Computed values

| formula | space group | case | theory | remark | ΔE_sub [eV] |
|---|---|---|---|---|---|
| monoclinic Ga2NAs | Pm, no. 6 | substitutional O on the N site (site 3 of 3), 1 out of 6 | SCAN+rVV10 | doubtful: it includes the strain energy of another functional's geometry | -2.67 |
| monoclinic YbAu4 | C2/m, no. 12 | substitutional Cd on the Au site, 1 out of 24 | PBEsol | - | -0.04 |
| tetragonal CdSiP2 | I-42d, no. 122 | substitutional Br on the P site, 1 out of 16 | HSE06 | - | 1.86 |
| tetragonal Pd3Ge | I4/mcm, no. 140 | substitutional Ag on the Pd site (13-fold site), 1 out of 24 | r2SCAN+D3(BJ)-ATM | doubtful: it includes the strain energy of another functional's geometry | 0.73 |
| W2Fe3Al2 | R3m | Co substituting for Fe (site 3 of 3), 1 in 12 | SevenNet-0 (machine-learned potential) | - | -0.16 |
| triclinic ordered MoS0.5Se0.5Te | P1, no. 1 | substitutional Sb on the Se site, 1 out of 6 | LDA | doubtful: it includes the strain energy of another functional's geometry | 1.84 |
| fergusonite LaNbO4 | - | substitutional Ge on the Nb site, 1 out of 4 | HSE06 | - | 6.79 |
| TiAl3-type Pd3In | - | substitutional W on the In site, 1 out of 8 | r²SCAN | - | 2.12 |
| orthorhombic BaCaCdAs2 | Cmc21, no. 36 | substitutional K on the Ba site, 1 out of 6 | vdW-DF-C09 | doubtful: it includes the strain energy of another functional's geometry | 1.97 |
| rhombohedral MgScSe2 | R3m, no. 160 | substitutional Cl on the Se site (site 1 of 2), 1 out of 14 | r2SCAN+SOC | doubtful: it includes the strain energy of another functional's geometry | 0.53 |
| Ga7P4As3 | Cm | Si substituting for Ga (site 7 of 7), 1 in 14 | HSE06 | doubtful | 1.82 |
| HfZrO4 | I41md | Ta substituting for Hf, 1 in 4 | r²SCAN | - | 3.51 |
| cubic Bi2Pt2O7 | Fd-3m, no. 227 | substitutional Al on the Pt site, 1 out of 8 | MS0 | doubtful: it includes the strain energy of another functional's geometry | -5.95 |
| monoclinic Sc3Cu2Al7 | C2/m, no. 12 | substitutional Si on the Al site (6-fold site), 1 out of 21 | PBEsol | - | -0.06 |
| cubic TiMnCoSn | F-43m, no. 216 | substitutional Mo on the Mn site, 1 out of 8 | PBEsol | - | 1.02 |
| Sn4Si4C3Ge5 | P1 | Sb substituting for Si (site 1 of 4), 1 in 8 | PBEsol | doubtful: it relaxed to a cell whose proportions differ from the given one's by over 8% | 0.35 |
| tetragonal Y5Te | P4/mmm, no. 123 | substitutional Br on the Te site, 1 out of 4 | LDA | doubtful: it includes the strain energy of another functional's geometry | 0.39 |
| orthorhombic Ba2MgAg3Sn4 | C222, no. 21 | substitutional Al on the Sn site (site 1 of 3), 1 out of 12 | r²SCAN | - | 0.34 |
| orthorhombic ZnAlNO | Pmc21, no. 26 | substitutional Cl on the O site, 1 out of 8 | HSE06 | doubtful: it includes the strain energy of another functional's geometry | 5.64 |
| rhombohedral Sr2ScRuO6 | R-3, no. 148 | substitutional F on the O site, 1 out of 18 | r²SCAN | not the ground state; doubtful: two programs disagree under PBEsol | -1.31 |
| ScTe | P63/mmc | Mn substituting for Sc, 1 in 16 | HSE06 | - | 1.39 |
| monoclinic ordered Sn0.25Ge0.3125Si0.4375 | Cm, no. 8 | substitutional P on the Si site (site 1 of 7), 1 out of 14 | PET-MAD-S 1.6 (machine-learned potential) | - | 0.01 |
| tetragonal TaCo3 | I4/mmm, no. 139 | substitutional W on the Ta site, 1 out of 8 | r²SCAN | - | 0.68 |
| cubic Cu7Zn | Fm-3m, no. 225 | substitutional Ga on the Zn site, 1 out of 4 | r²SCAN | - | -0.13 |
| trigonal TaSnS3Se | P3m1, no. 156 | substitutional P on the S site (site 2 of 3), 1 out of 12 | r2SCAN-L | doubtful: it includes the strain energy of another functional's geometry | 1.87 |
| rhombohedral Sc2NO | R-3m, no. 166 | substitutional W on the Sc site, 1 out of 26 | r2SCAN-L | doubtful: it includes the strain energy of another functional's geometry | 4.49 |
| Ag2CdGeS4 | Pna21 | Pb substituting for Ge, 1 in 4 | PBEsol | - | 1.15 |
| La2Pt3HfGe4 | C222 | Si substituting for Ge (site 1 of 3), 1 in 12 | r²SCAN | - | -0.41 |
| hexagonal SrHf3N4 | P63/mmc, no. 194 | substitutional O on the N site (6-fold site), 1 out of 24 | HSE06 | doubtful: it includes the strain energy of another functional's geometry | -1.30 |
| hexagonal Mg14InBi | P-6m2, no. 187 | substitutional Li on the Mg site (next to 1 Bi, 1 In and 10 Mg), 1 out of 42 | SevenNet-l3i5 (machine-learned potential) | - | -0.26 |
| trigonal HfZr2Se3Te3 | P3m1, no. 156 | substitutional S on the Te site (site 3 of 3), 1 out of 12 | PET-OMat-S (machine-learned potential) | doubtful: it includes the strain energy of another functional's geometry | -1.03 |
| hexagonal MoNi3 | P63/mmc, no. 194 | substitutional W on the Mo site, 1 out of 6 | HSE06 | - | -0.08 |